Calculated properties

Q: What does DFT-r2SCAN give for Pt8Pd2Rh (C2/m, no. 12)?
A: The per-atom electron population of the occupied Rh(4d) states is 8.1, the occupied Rh 4d band centre relative to EF is -2.80 eV, the per-atom electron population of the occupied Pd(4d) states is 9.2, the occupied Pd 4d band centre relative to EF is -2.85 eV, the per-atom electron population of the occupied Pt(5d) states is 8.9 and the occupied Pt 5d band centre relative to EF is -3.40 eV.

Task: estimate the DFT-r2SCAN result for CaPd6Au6 (Immm).
Answer: main component Vzz of the EFG tensor at Ca -0.21 ×10²¹ V/m², ηQ(Ca) 0.45, magnitude of e²qQ/h at the Ca site 0.208 MHz and highest nuclear quadrupole resonance frequency of calcium 0.044 MHz